## YPd4P2 [Cmmm]
r2SCAN results
ε′(633 nm): -3.9
ε″(633 nm): 15